Q: What does HSE give for the (101) face of tetragonal TiNi<sub>2</sub>Si<sub>3</sub> (space group I4/mmm, #139) (11.0 Å film)?
A: The calculated band gap is 0.00 eV.

Task: estimate the r²SCAN result for a neutral Pd vacancy defect (site 1 of 5) in tetragonal Pd<sub>12</sub>Ag<sub>3</sub>Ge (space group P4/mmm, #123) (32-atom cell).
Answer: mean radial shift ⟨Δr⟩ of the defect's first neighbours (negative if inward) -0.022 Å and largest atomic shift in the host crystal 0.033 Å

Q: What does r2SCAN+rVV10 give for the (100) face of orthorhombic In<sub>2</sub>PAs (space group Pca2<sub>1</sub>, #29) (10.9 Å film)?
A: The specific surface energy is 0.69 J m-2.

Task: estimate the optB88-vdW result for monoclinic MgSn<sub>3</sub>PbSe<sub>5</sub> (space group Cm, #8) (remark: doubtful: it includes the strain energy of another functional's geometry).
Answer: E<sub>mix</sub> (ref. MgPb<sub>4</sub>Se<sub>5</sub> and MgSn<sub>4</sub>Se<sub>5</sub>, both C2/m) 1.855 meV/atom

Task: estimate the r²SCAN result for Li substituting for Pt in K3PtH5 (space group P4/mbm) (1 in 4).
Answer: energy of substitution 3.55 eV

Task: estimate the MACE-MPA-0 (machine-learned potential) result for monoclinic Al<sub>2</sub>Ge<sub>2</sub>O<sub>7</sub> (space group P2<sub>1</sub>/c, #14).
Answer: lowest zone-center optical phonon frequency (negative if imaginary) 58.36 cm-1

Q: What does r²SCAN give for a neutral Ta vacancy defect in a sheet of NiTa<sub>2</sub>S<sub>6</sub> (27-atom cell, from the pure elements)?
A: The energy of formation is 6.77 eV.

Task: estimate the HSE result for La substituting for U in tetragonal U<sub>2</sub>PtC<sub>2</sub> (space group I4/mmm, #139) (1 in 10).
Answer: N(E) within ~0.4 eV of E<sub>F</sub> 0.285 states/eV per atom, spin polarisation near the Fermi level 20.10 %, total spin magnetic moment of the cell 14.51 Bohr magnetons and largest atomic spin magnetic moment 1.504 Bohr magnetons

Task: estimate the r2SCAN+rVV10 result for Fe substituting for Cu in tetragonal TiWNiCu (space group P4mm, #99) (1 in 8) (remark: doubtful).
Answer: total spin magnetic moment of the cell 7.142 Bohr magnetons

Q: What does GGA-PBEsol give for a neutral C vacancy (site 3 of 4) in W3MoC2 (space group P2/m) (36-atom cell)?
A: The N(E) within ~0.4 eV of E<sub>F</sub> is 0.497 states/eV per atom.

Q: What does r²SCAN give for C substituting for N in hexagonal HfZrN<sub>2</sub> (space group P-6m2, #187) (12.5% C)?
A: The N(E) within ~0.4 eV of E<sub>F</sub> is 0.229 states/eV per atom.

Task: estimate the RPA@r2SCAN result for tetragonal Ca<sub>2</sub>PoTe (space group P4/mmm, #123).
Answer: E<sub>mix</sub> (ref. CaPo and CaTe, both Fm-3m) 3.245 meV/atom

Task: estimate the r2SCAN+rVV10 result for the (001) face of tetragonal Ta<sub>2</sub>WC<sub>3</sub> (space group I4/mmm, #139) (13.2 Å film).
Answer: calculated band gap 0.00 eV

Task: estimate the HSE result for the (100) surface of InPS2Se2 (space group C2) (11.8 Å film).
Answer: calculated band gap 2.48 eV

Q: What does optB86b-vdW give for the (100) face of monoclinic Bi<sub>2</sub>Se<sub>3</sub> (space group P2<sub>1</sub>/m, #11) (7.2 Å film)?
A: The VBM depth below vacuum is 5.75 eV.

Q: What does HSEsol give for the (100) face of monoclinic SrGeV<sub>2</sub>O<sub>8</sub> (space group C2/m, #12) (4.2 Å film)?
A: The calculated band gap is 2.30 eV.